{"formula": "O vacancy with 2 added H near the a-SiO₂/a-InGaZnO₄ interface (model 2)", "case": "5.7 Å into the amorphous SiO2 from interface 2", "xc": "DFT-HSE06", "remark": "one site in one model; a metastable level; this method missed its lab check", "thermodynamic transition level ε(+2/0) relative to the valence band maximum of amorphous InGaZnO₄ [eV]": 1.49}